Computed values

With transition-state theory with Eckart tunneling on PW6B95-D3(BJ)//ωB97X-D3(BJ), we obtain for the homogeneous gas reaction in which CuCl oxidatively adds HI to afford CuHClI (remark: the same calculation in ωB97M-V missed its lab check on rates; needs a change of spin, so may be far slower; may be far slower at low pressure; a path in another spin may be far faster) a common logarithm of the limiting high-pressure second-order rate constant in cm³/(molecule·s) at 100 °C via the triplet pathway of -41.0, a common logarithm of the limiting high-pressure second-order rate constant in cm³/(molecule·s) at 200 °C via the triplet pathway of -34.6, a common logarithm of the limiting high-pressure second-order rate constant in cm³/(molecule·s) at 300 °C via the triplet pathway of -30.5 and a common logarithm of the limiting high-pressure second-order rate constant in cm³/(molecule·s) at 400 °C via the triplet pathway of -27.5.
With transition-state theory with Eckart tunneling on PBE0-D3(BJ)//ωB97X-D3(BJ), we obtain for the homogeneous gas reaction in which MoI₄ oxidatively adds HCl to afford MoHClI₄ (remark: the same calculation in ωB97M-V missed its lab check on rates; needs a change of spin, so may be far slower; may be far slower at low pressure; a path in another spin may be far faster) a log10 of the HPL rate coefficient (cm³ molecule⁻¹ s⁻¹) on the singlet PES at 100 °C of -30.4, a log10 of the HPL rate coefficient (cm³ molecule⁻¹ s⁻¹) on the singlet PES at 200 °C of -26.7, a log10 of the HPL rate coefficient (cm³ molecule⁻¹ s⁻¹) on the singlet PES at 300 °C of -24.2 and a log10 of the HPL rate coefficient (cm³ molecule⁻¹ s⁻¹) on the singlet PES at 400 °C of -22.5.
With transition-state theory with Eckart tunneling on PBE0-D3(BJ)//ωB97X-D3(BJ), we obtain for the gas-phase abstraction Ru(PhEt)(chd) + H → Ru(cyclo[C(CH2CH2)CHCHCHCHCH])(chd) + H2 (PhEt: ethylbenzene, chd: 1,3-cyclohexadiene) (remark: not checked against measurements) a log10 k at 100 °C (high-pressure limit, k in cm³ molecule⁻¹ s⁻¹) of -14.5, a log10 k at 200 °C (high-pressure limit, k in cm³ molecule⁻¹ s⁻¹) of -13.8, a log10 k at 300 °C (high-pressure limit, k in cm³ molecule⁻¹ s⁻¹) of -13.2 and a log10 k at 400 °C (high-pressure limit, k in cm³ molecule⁻¹ s⁻¹) of -12.8.
With transition-state theory with Eckart tunneling on PW6B95-D3(BJ)//ωB97X-D3(BJ), we obtain for the gas-phase ligand exchange Ti(CH3)Cl3 + SiH2Cl2 → TiCl4 + SiH2ClCH3 (remark: not checked against measurements) a log10 k at 100 °C (high-pressure limit, k in cm³ molecule⁻¹ s⁻¹) of -29.6, a log10 k at 200 °C (high-pressure limit, k in cm³ molecule⁻¹ s⁻¹) of -26.7, a log10 k at 300 °C (high-pressure limit, k in cm³ molecule⁻¹ s⁻¹) of -24.9 and a log10 k at 400 °C (high-pressure limit, k in cm³ molecule⁻¹ s⁻¹) of -23.5.
Calculations on the gas-phase silylation reaction AlH(CH₃)₂ + SiH₂Cl₂ → AlH(SiHCl₂)(CH₃) + CH₄ with transition-state theory with Eckart tunneling on CCSD(T)//ωB97X-D3(BJ) (remark: not checked against measurements) yield a log10 k at 100 °C (high-pressure limit, k in cm³ molecule⁻¹ s⁻¹) of -32.9, a log10 k at 200 °C (high-pressure limit, k in cm³ molecule⁻¹ s⁻¹) of -29.1, a log10 k at 300 °C (high-pressure limit, k in cm³ molecule⁻¹ s⁻¹) of -26.5 and a log10 k at 400 °C (high-pressure limit, k in cm³ molecule⁻¹ s⁻¹) of -24.7.
With transition-state theory with Eckart tunneling on PW6B95-D3(BJ)//ωB97X-D3(BJ), we obtain for the gas-phase reaction CoCp(CO)2 + SiCl(OSiH3)3 → CoCl(CO)2 + Si(OSiH3)3(cyclo[CHCHCHCHCH]) (second reactant: a molecular model of a chloride; surface modeled: silica) (remark: not checked against measurements; needs a change of spin, so may be far slower) a common logarithm of the limiting high-pressure second-order rate constant in cm³/(molecule·s) at 100 °C via the triplet pathway of -34.4, a common logarithm of the limiting high-pressure second-order rate constant in cm³/(molecule·s) at 200 °C via the triplet pathway of -30.6, a common logarithm of the limiting high-pressure second-order rate constant in cm³/(molecule·s) at 300 °C via the triplet pathway of -28.1 and a common logarithm of the limiting high-pressure second-order rate constant in cm³/(molecule·s) at 400 °C via the triplet pathway of -26.2.
Calculations on the gas-phase protolysis SiF4 + N2H4 → SiF3NHNH2 + HF with transition-state theory with Eckart tunneling on CCSD(T)//ωB97X-D3(BJ) (remark: the same calculation in ωB97M-V missed its lab check on rates) yield a log10 k at 100 °C (high-pressure limit, k in cm³ molecule⁻¹ s⁻¹) of -30.0, a log10 k at 200 °C (high-pressure limit, k in cm³ molecule⁻¹ s⁻¹) of -26.5, a log10 k at 300 °C (high-pressure limit, k in cm³ molecule⁻¹ s⁻¹) of -24.2 and a log10 k at 400 °C (high-pressure limit, k in cm³ molecule⁻¹ s⁻¹) of -22.6.
Calculations on the gas-phase abstraction MoH2Cp2 + OH → MoHCp2 + H2O with transition-state theory with Eckart tunneling on PW6B95-D3(BJ)//ωB97X-D3(BJ) (remark: not checked against measurements; overstated, as the saddle lies below the reactants) yield a log10 k at 100 °C (high-pressure limit, k in cm³ molecule⁻¹ s⁻¹) of -9.4, a log10 k at 200 °C (high-pressure limit, k in cm³ molecule⁻¹ s⁻¹) of -9.7, a log10 k at 300 °C (high-pressure limit, k in cm³ molecule⁻¹ s⁻¹) of -10.1 and a log10 k at 400 °C (high-pressure limit, k in cm³ molecule⁻¹ s⁻¹) of -10.4.
Calculations on the gas-phase oxidative addition Rh(C2H4)Cp + NH3 → RhH(C2H4)(NH2)Cp with transition-state theory with Eckart tunneling on PW6B95-D3(BJ)//ωB97X-D3(BJ) (remark: the same calculation in ωB97M-V missed its lab check on rates; may be far slower at low pressure) yield a log10 k at 100 °C (high-pressure limit, k in cm³ molecule⁻¹ s⁻¹) of -19.0, a log10 k at 200 °C (high-pressure limit, k in cm³ molecule⁻¹ s⁻¹) of -17.9, a log10 k at 300 °C (high-pressure limit, k in cm³ molecule⁻¹ s⁻¹) of -17.1 and a log10 k at 400 °C (high-pressure limit, k in cm³ molecule⁻¹ s⁻¹) of -16.5.
With transition-state theory with Eckart tunneling on PBE0-D3(BJ)//ωB97X-D3(BJ), we obtain for the gas-phase reaction SiCl3(CH2CH2CH3) + Si(NH2)4 → SiCl2(NH2)(CH2CH2CH3) + SiCl(NH2)3 (second reactant: a molecular model of an amino group; surface modeled: silicon nitride) (remark: not checked against measurements; part of the path wasn't followed, so the barrier may be higher; another path may be far faster) a log10 k at 100 °C (high-pressure limit, k in cm³ molecule⁻¹ s⁻¹) of -25.1, a log10 k at 200 °C (high-pressure limit, k in cm³ molecule⁻¹ s⁻¹) of -23.2, a log10 k at 300 °C (high-pressure limit, k in cm³ molecule⁻¹ s⁻¹) of -21.9 and a log10 k at 400 °C (high-pressure limit, k in cm³ molecule⁻¹ s⁻¹) of -21.0.
With transition-state theory with Eckart tunneling on PBE0-D3(BJ)//ωB97X-D3(BJ), we obtain for the gas-phase abstraction reaction of O atoms with SiHCl₃ to give SiCl₃ and OH a log10 k at 100 °C (high-pressure limit, k in cm³ molecule⁻¹ s⁻¹) of -10.1, a log10 k at 200 °C (high-pressure limit, k in cm³ molecule⁻¹ s⁻¹) of -10.3, a log10 k at 300 °C (high-pressure limit, k in cm³ molecule⁻¹ s⁻¹) of -10.5 and a log10 k at 400 °C (high-pressure limit, k in cm³ molecule⁻¹ s⁻¹) of -10.5.
Calculations on the gas-phase ligand exchange NiCp2 + AlH3 → NiHCp + AlH2Cp with transition-state theory with Eckart tunneling on PW6B95-D3(BJ)//ωB97X-D3(BJ) (remark: not checked against measurements; in ωB97M-V at 300 °C it's limited by the products' separation, so only an upper bound; overstated, as the saddle lies below the reactants) yield a log10 k at 100 °C (high-pressure limit, k in cm³ molecule⁻¹ s⁻¹) of -17.9, a log10 k at 200 °C (high-pressure limit, k in cm³ molecule⁻¹ s⁻¹) of -15.5, a log10 k at 300 °C (high-pressure limit, k in cm³ molecule⁻¹ s⁻¹) of -13.9 and a log10 k at 400 °C (high-pressure limit, k in cm³ molecule⁻¹ s⁻¹) of -13.0.
Calculations on the gas-phase reaction SiCl3(CH2CH2CH3) + Si(OOH)(OSiH3)3 → Si(OSiH3)3(OOSiCl2(CH2CH2CH3)) + HCl (second reactant: a molecular model of a hydroperoxide; surface modeled: silica) with transition-state theory with Eckart tunneling on PW6B95-D3(BJ)//ωB97X-D3(BJ) (remark: not checked against measurements) yield a log10 k at 100 °C (high-pressure limit, k in cm³ molecule⁻¹ s⁻¹) of -28.9, a log10 k at 200 °C (high-pressure limit, k in cm³ molecule⁻¹ s⁻¹) of -26.5, a log10 k at 300 °C (high-pressure limit, k in cm³ molecule⁻¹ s⁻¹) of -25.0 and a log10 k at 400 °C (high-pressure limit, k in cm³ molecule⁻¹ s⁻¹) of -23.9.
With transition-state theory with Eckart tunneling on r2SCAN-D4//ωB97X-D3(BJ), we obtain for the gas-phase reaction Ru(C2H5)Cp(CO) + B(OH)(OSiH3)2 → RuH(OB(OSiH3)2)(C2H5)Cp(CO) (second reactant: a molecular model of boron's hydroxyl; surface modeled: silica) (remark: not checked against measurements) a log10 k at 100 °C (high-pressure limit, k in cm³ molecule⁻¹ s⁻¹) of -24.3, a log10 k at 200 °C (high-pressure limit, k in cm³ molecule⁻¹ s⁻¹) of -22.6, a log10 k at 300 °C (high-pressure limit, k in cm³ molecule⁻¹ s⁻¹) of -21.5 and a log10 k at 400 °C (high-pressure limit, k in cm³ molecule⁻¹ s⁻¹) of -20.7.
With transition-state theory with Eckart tunneling on PW6B95-D3(BJ)//ωB97X-D3(BJ), we obtain for the gas-phase silylation SiCl4 + SiH4 → SiH3SiCl3 + HCl (remark: not checked against measurements) a log10 k at 100 °C (high-pressure limit, k in cm³ molecule⁻¹ s⁻¹) of -48.4, a log10 k at 200 °C (high-pressure limit, k in cm³ molecule⁻¹ s⁻¹) of -40.8, a log10 k at 300 °C (high-pressure limit, k in cm³ molecule⁻¹ s⁻¹) of -35.8 and a log10 k at 400 °C (high-pressure limit, k in cm³ molecule⁻¹ s⁻¹) of -32.2.
With transition-state theory with Eckart tunneling on ωB97M-V//ωB97X-D3(BJ), we obtain for the gas-phase reaction HfCp2Cl2 + Si(OH)3(Si(OH)3) → Hf(Si(OH)3)Cp2Cl + SiCl(OH)3 (second reactant: a molecular model of an oxygen vacancy, which is an Si-Si bond; surface modeled: silica) (remark: not checked against measurements; another of the model's groups binds in the highest saddle, which may lie too low) a log10 k at 100 °C (high-pressure limit, k in cm³ molecule⁻¹ s⁻¹) of -31.7, a log10 k at 200 °C (high-pressure limit, k in cm³ molecule⁻¹ s⁻¹) of -28.8, a log10 k at 300 °C (high-pressure limit, k in cm³ molecule⁻¹ s⁻¹) of -26.9 and a log10 k at 400 °C (high-pressure limit, k in cm³ molecule⁻¹ s⁻¹) of -25.5.
With transition-state theory with Eckart tunneling on PBE0-D3(BJ)//ωB97X-D3(BJ), we obtain for the gas-phase silylation Ru(acac)2(CO)2 + SiH4 → Ru(SiH3)(acac)(CO)2 + Hacac (Hacac: acetylacetone (enol), acac: acetylacetonate) (remark: not checked against measurements; part of the path wasn't followed, so the barrier may be higher) a log10 k at 100 °C (high-pressure limit, k in cm³ molecule⁻¹ s⁻¹) of -24.5, a log10 k at 200 °C (high-pressure limit, k in cm³ molecule⁻¹ s⁻¹) of -22.1, a log10 k at 300 °C (high-pressure limit, k in cm³ molecule⁻¹ s⁻¹) of -20.5 and a log10 k at 400 °C (high-pressure limit, k in cm³ molecule⁻¹ s⁻¹) of -19.4.
Calculations on the gas-phase silylation In(CH3)3 + SiH2Cl2 → In(SiHCl2)(CH3)2 + CH4 with transition-state theory with Eckart tunneling on PBE0-D3(BJ)//ωB97X-D3(BJ) (remark: not checked against measurements) yield a log10 k at 100 °C (high-pressure limit, k in cm³ molecule⁻¹ s⁻¹) of -31.0, a log10 k at 200 °C (high-pressure limit, k in cm³ molecule⁻¹ s⁻¹) of -27.7, a log10 k at 300 °C (high-pressure limit, k in cm³ molecule⁻¹ s⁻¹) of -25.5 and a log10 k at 400 °C (high-pressure limit, k in cm³ molecule⁻¹ s⁻¹) of -23.9.
With transition-state theory with Eckart tunneling on CCSD(T)//ωB97X-D3(BJ), we obtain for the gas-phase protolysis RhCl3 + HCOOH → Rh(HCOO)Cl2 + HCl (remark: the same calculation in ωB97M-V missed its lab check on rates; a ground state's spin is unsure; needs a change of spin, so may be far slower; overstated, as the saddle lies below the reactants; its basis overbinds saddles with such heavy atoms, so the barrier is probably too low) a log10 of the HPL rate coefficient (cm³ molecule⁻¹ s⁻¹) on the singlet PES at 100 °C of -12.9, a log10 of the HPL rate coefficient (cm³ molecule⁻¹ s⁻¹) on the singlet PES at 200 °C of -13.2, a log10 of the HPL rate coefficient (cm³ molecule⁻¹ s⁻¹) on the singlet PES at 300 °C of -13.4 and a log10 of the HPL rate coefficient (cm³ molecule⁻¹ s⁻¹) on the singlet PES at 400 °C of -13.5.
With transition-state theory with Eckart tunneling on CCSD(T)//ωB97X-D3(BJ), we obtain for the gas-phase reaction CH3CH2OH + cyclo[NHSiH2NHSiH2] → CH3CH2OSiH2NHSiH2NH2 (second reactant: a molecular model of a silazane ring of two Si; surface modeled: silicon nitride) (remark: not checked against measurements; a structure keeps a stray imaginary mode) a log10 k at 100 °C (high-pressure limit, k in cm³ molecule⁻¹ s⁻¹) of -20.2, a log10 k at 200 °C (high-pressure limit, k in cm³ molecule⁻¹ s⁻¹) of -19.2, a log10 k at 300 °C (high-pressure limit, k in cm³ molecule⁻¹ s⁻¹) of -18.4 and a log10 k at 400 °C (high-pressure limit, k in cm³ molecule⁻¹ s⁻¹) of -17.9.
With transition-state theory with Eckart tunneling on PW6B95-D3(BJ)//ωB97X-D3(BJ), we obtain for the gas-phase ligand exchange Hf(N(CH3)2)4 + BH3 → HfH(N(CH3)2)3 + BH2N(CH3)2 (remark: not checked against measurements; in ωB97M-V at 300 °C it's limited by collisions, so only an upper bound; overstated, as the saddle lies below the reactants; the pair may be trapped as a complex) a log10 k at 100 °C (high-pressure limit, k in cm³ molecule⁻¹ s⁻¹) of -9.2, a log10 k at 200 °C (high-pressure limit, k in cm³ molecule⁻¹ s⁻¹) of -9.2, a log10 k at 300 °C (high-pressure limit, k in cm³ molecule⁻¹ s⁻¹) of -9.1 and a log10 k at 400 °C (high-pressure limit, k in cm³ molecule⁻¹ s⁻¹) of -9.1.
Calculations on the homogeneous gas reaction in which RhH(CO)₃ oxidatively adds NH₃ to afford RhH₂(NH₂)(CO)₃ with transition-state theory with Eckart tunneling on ωB97M-V//ωB97X-D3(BJ) (remark: this method missed its lab check on rates; may be far slower at low pressure) yield a log10 k at 100 °C (high-pressure limit, k in cm³ molecule⁻¹ s⁻¹) of -34.3, a log10 k at 200 °C (high-pressure limit, k in cm³ molecule⁻¹ s⁻¹) of -29.8, a log10 k at 300 °C (high-pressure limit, k in cm³ molecule⁻¹ s⁻¹) of -26.9 and a log10 k at 400 °C (high-pressure limit, k in cm³ molecule⁻¹ s⁻¹) of -24.7.
With transition-state theory with Eckart tunneling on PW6B95-D3(BJ)//ωB97X-D3(BJ), we obtain for the gas-phase abstraction reaction of H atoms with YCl₃ to give YCl₂ and HCl (remark: not checked against measurements) a log10 k at 100 °C (high-pressure limit, k in cm³ molecule⁻¹ s⁻¹) of -18.5, a log10 k at 200 °C (high-pressure limit, k in cm³ molecule⁻¹ s⁻¹) of -16.2, a log10 k at 300 °C (high-pressure limit, k in cm³ molecule⁻¹ s⁻¹) of -14.9 and a log10 k at 400 °C (high-pressure limit, k in cm³ molecule⁻¹ s⁻¹) of -14.1.
Calculations on the gas-phase reaction HfCpCl3 + SiH(OSiH3)3 → Hf(Si(OSiH3)3)CpCl2 + HCl (second reactant: a molecular model of a hydride; surface modeled: silica) with transition-state theory with Eckart tunneling on PW6B95-D3(BJ)//ωB97X-D3(BJ) (remark: not checked against measurements; another of the model's groups binds in the highest saddle, which may lie too low) yield a log10 k at 100 °C (high-pressure limit, k in cm³ molecule⁻¹ s⁻¹) of -43.6, a log10 k at 200 °C (high-pressure limit, k in cm³ molecule⁻¹ s⁻¹) of -37.9, a log10 k at 300 °C (high-pressure limit, k in cm³ molecule⁻¹ s⁻¹) of -34.2 and a log10 k at 400 °C (high-pressure limit, k in cm³ molecule⁻¹ s⁻¹) of -31.5.
With transition-state theory with Eckart tunneling on ωB97M-V//ωB97X-D3(BJ), we obtain for the gas-phase protolysis Ir(Me-amd)(CO)2 + N2H4 → Ir(NH2NH)(CO)2 + HMe-amd (HMe-amd: N,N'-dimethylacetamidine, Me-amd: N,N'-dimethylacetamidinate) (remark: this method missed its lab check on rates; overstated, as the saddle lies below the reactants) a log10 k at 100 °C (high-pressure limit, k in cm³ molecule⁻¹ s⁻¹) of -16.9, a log10 k at 200 °C (high-pressure limit, k in cm³ molecule⁻¹ s⁻¹) of -15.1, a log10 k at 300 °C (high-pressure limit, k in cm³ molecule⁻¹ s⁻¹) of -14.4 and a log10 k at 400 °C (high-pressure limit, k in cm³ molecule⁻¹ s⁻¹) of -14.3.
With transition-state theory with Eckart tunneling on CCSD(T)//ωB97X-D3(BJ), we obtain for the gas-phase protolysis SiH2Cl2 + HN(CH3)2 → SiHCl2N(CH3)2 + H2 (remark: the same calculation in ωB97M-V missed its lab check on rates) a log10 k at 100 °C (high-pressure limit, k in cm³ molecule⁻¹ s⁻¹) of -31.1, a log10 k at 200 °C (high-pressure limit, k in cm³ molecule⁻¹ s⁻¹) of -27.8, a log10 k at 300 °C (high-pressure limit, k in cm³ molecule⁻¹ s⁻¹) of -25.5 and a log10 k at 400 °C (high-pressure limit, k in cm³ molecule⁻¹ s⁻¹) of -23.9.
Calculations on the gas-phase oxidative addition RhCl(CO)2 + CH4 → RhH(CH3)Cl(CO)2 with transition-state theory with Eckart tunneling on CCSD(T)//ωB97X-D3(BJ) (remark: the same calculation in ωB97M-V missed its lab check on rates; may be far slower at low pressure; its basis overbinds saddles with such heavy atoms, so the barrier is probably too low) yield a log10 k at 100 °C (high-pressure limit, k in cm³ molecule⁻¹ s⁻¹) of -21.3, a log10 k at 200 °C (high-pressure limit, k in cm³ molecule⁻¹ s⁻¹) of -19.5, a log10 k at 300 °C (high-pressure limit, k in cm³ molecule⁻¹ s⁻¹) of -18.3 and a log10 k at 400 °C (high-pressure limit, k in cm³ molecule⁻¹ s⁻¹) of -17.4.
With transition-state theory with Eckart tunneling on ωB97M-V//ωB97X-D3(BJ), we obtain for the gas-phase reaction MoOCl4 + Si(NH2)(OSiH3)3 → MoO(NH2)Cl3 + SiCl(OSiH3)3 (second reactant: a molecular model of an amino group on oxide; surface modeled: silicon oxynitride) (remark: not checked against measurements) a log10 k at 100 °C (high-pressure limit, k in cm³ molecule⁻¹ s⁻¹) of -20.6, a log10 k at 200 °C (high-pressure limit, k in cm³ molecule⁻¹ s⁻¹) of -20.0, a log10 k at 300 °C (high-pressure limit, k in cm³ molecule⁻¹ s⁻¹) of -19.6 and a log10 k at 400 °C (high-pressure limit, k in cm³ molecule⁻¹ s⁻¹) of -19.3.
With transition-state theory with Eckart tunneling on ωB97M-V//ωB97X-D3(BJ), we obtain for the gas-phase reaction SiCl₄ + H₂O → SiCl₃OH + HCl (remark: this method missed its lab check on rates) a log10 k at 100 °C (high-pressure limit, k in cm³ molecule⁻¹ s⁻¹) of -25.3, a log10 k at 200 °C (high-pressure limit, k in cm³ molecule⁻¹ s⁻¹) of -22.6, a log10 k at 300 °C (high-pressure limit, k in cm³ molecule⁻¹ s⁻¹) of -20.9 and a log10 k at 400 °C (high-pressure limit, k in cm³ molecule⁻¹ s⁻¹) of -19.6.
With transition-state theory with Eckart tunneling on r2SCAN-D4//ωB97X-D3(BJ), we obtain for the homogeneous gas reaction in which Pt(CH₃)₂(CO)₂ oxidatively adds NH₃ to afford PtH(CH₃)₂(NH₂)(CO)₂ (remark: the same calculation in ωB97M-V missed its lab check on rates; may be far slower at low pressure) a log10 k at 100 °C (high-pressure limit, k in cm³ molecule⁻¹ s⁻¹) of -48.5, a log10 k at 200 °C (high-pressure limit, k in cm³ molecule⁻¹ s⁻¹) of -41.2, a log10 k at 300 °C (high-pressure limit, k in cm³ molecule⁻¹ s⁻¹) of -36.3 and a log10 k at 400 °C (high-pressure limit, k in cm³ molecule⁻¹ s⁻¹) of -32.8.
With transition-state theory with Eckart tunneling on CCSD(T)//ωB97X-D3(BJ), we obtain for the gas-phase protolysis SiH2Cl2 + CH3CH(CH3)OH → SiH2ClOCH(CH3)2 + HCl (remark: the same calculation in ωB97M-V missed its lab check on rates) a log10 k at 100 °C (high-pressure limit, k in cm³ molecule⁻¹ s⁻¹) of -20.2, a log10 k at 200 °C (high-pressure limit, k in cm³ molecule⁻¹ s⁻¹) of -19.2, a log10 k at 300 °C (high-pressure limit, k in cm³ molecule⁻¹ s⁻¹) of -18.5 and a log10 k at 400 °C (high-pressure limit, k in cm³ molecule⁻¹ s⁻¹) of -18.0.
Calculations on the gas-phase reaction HfCl4 + cyclo[OSiH2OSiH2OSiH2OSiH2] → Hf(OSiH2OSiH2OSiH2OSiH2Cl)Cl3 (second reactant: a molecular model of a siloxane ring of four Si; surface modeled: silica) with transition-state theory with Eckart tunneling on PW6B95-D3(BJ)//ωB97X-D3(BJ) (remark: not checked against measurements; another of the model's groups binds in the highest saddle, which may lie too low) yield a log10 k at 100 °C (high-pressure limit, k in cm³ molecule⁻¹ s⁻¹) of -18.5, a log10 k at 200 °C (high-pressure limit, k in cm³ molecule⁻¹ s⁻¹) of -17.9, a log10 k at 300 °C (high-pressure limit, k in cm³ molecule⁻¹ s⁻¹) of -17.5 and a log10 k at 400 °C (high-pressure limit, k in cm³ molecule⁻¹ s⁻¹) of -17.1.